DFT results

| formula | space group | theory | result |
|---|---|---|---|
| hexagonal NbTaLi2O4 | P-6m2 | r2SCAN meta-GGA | number of electrons in occupied 5d states per Ta atom 3.2; occupied Ta 5d band center relative to the valence band maximum -3.91 eV; number of electrons in occupied 4d states per Nb atom 3.3; occupied Nb 4d band center relative to the valence band maximum -4.03 eV; number of electrons in occupied 2p states per O atom 5.0; occupied O 2p band center relative to the valence band maximum -5.88 eV |
| monoclinic Ga2RhSr2 | C2/m | r2SCAN meta-GGA | number of electrons in occupied 4d states per Rh atom 8.6; E_F-referenced center of mass of the occupied Rh 4d partial DOS -2.22 eV; number of electrons in occupied 4s states per Ga atom 1.5; E_F-referenced center of mass of the occupied Ga 4s partial DOS -6.12 eV; number of electrons in occupied 4p states per Ga atom 2.5; E_F-referenced center of mass of the occupied Ga 4p partial DOS -1.87 eV |